PBEsol on HSE06 geometries gives the point defect Sc<sub>Hf</sub> in monoclinic HfO<sub>2</sub> in #14 (charge 0, spin 1/2, about C1 symmetry, nucleus: Sc with 7 O at 2.05 to 2.33 Å, part of the defect, 2.19 Å from the atom with the most spin) (remark: transition-metal guests' couplings missed their lab check; a lower, rearranged state exists) an a<sub>iso</sub>(⁴⁵Sc) of -8.13 MHz and a ⁴⁵Sc dipolar hyperfine coupling constant T (A<sub>∥</sub> = a<sub>iso</sub> + 2T) of -0.23 MHz. PBEsol on HSE06 geometries gives the point defect Sc<sub>Si</sub> in α-quartz SiO<sub>2</sub> in #154 (charge +1, spin 1, about C1 symmetry, nucleus: Sc with 5 O at 1.85 to 2.32 Å, part of the defect, 3.27 Å from the atom with the most spin) (remark: transition-metal guests' couplings missed their lab check; a lower, rearranged state exists) an a<sub>iso</sub>(⁴⁵Sc) of -7.31 MHz and a ⁴⁵Sc dipolar hyperfine coupling constant T (A<sub>∥</sub> = a<sub>iso</sub> + 2T) of -0.21 MHz. DD-PBE0 on HSE06 geometries gives the point defect Sc<sub>Si</sub> in Si (charge 0, spin 1/2, about Cs symmetry, nucleus: Sc with 4 Si at 2.61 to 2.67 Å, part of the defect, 2.67 Å from the atom with the most spin) (remark: transition-metal guests' couplings missed their lab check; sensitive to the k-mesh; rough, as it's sensitive to the k-mesh) an a<sub>iso</sub>(⁴⁵Sc) of 17.4 MHz and a ⁴⁵Sc dipolar hyperfine coupling constant T (A<sub>∥</sub> = a<sub>iso</sub> + 2T) of 20.5 MHz.